First-principles data

Compound; Space group; Case; Theory; Remark; Result
awaruite (FeNi3); -; (111) face, thickness t = 6.0 Å; PBE; -; "electronic density of states near the Fermi level (within about 0.2 eV) 0.897 states/eV per atom; largest local spin magnetic moment μ_spin 2.941 μB"
vanadium niobium selenide (VNbSe4); P-6m2; germanium replacing niobium, on 1 of 4 sublattice sites; PBE+D3(BJ); -; "electronic density of states near the Fermi level (within about 0.4 eV) 0.574 states/eV per atom; spin polarization P close to the Fermi level -14.96 %; cell spin magnetic moment 3.457 μB; largest local spin magnetic moment μ_spin 0.842 μB"
3C-SiC; F-43m; N substituting for C, 1 in 16; PBEsol; doubtful; "cell spin magnetic moment 0.107 μB; largest local spin magnetic moment μ_spin 0.003 μB"
indium gallium aluminum oxide (InGaAl2O6); Cm; -; SevenNet-l3i5 (machine-learned potential); -; B_0 151 GPa
In3P2As; P3m1; neutral arsenic vacancy, simulation box of 24 atoms; r²SCAN; -; "average outward displacement of the defect's nearest neighbors -0.164 Å; greatest distance moved by any host atom 0.320 Å"
aluminium phosphate; P21; (001) face, thickness t = 9.0 Å; HSE06; -; calculated min. direct gap 5.440 eV
iron cobalt boride (FeCoB2); Pmn21; (100) face, thickness t = 6.0 Å; PET-OMat-S (machine-learned potential); -; γ_surf 3.0 J m⁻²
sodium thallium oxide (NaTlO2); R-3m; chlorine replacing oxygen, on 1 of 14 sublattice sites; PBE; -; energy of substitution 0.9 eV